DFT results

Calculations on Ag3Co3Cu3InPd2 (space group P3m1) with MACE-MPA-0 (machine-learned potential) yield a θD from elastic constants of 251.3 K.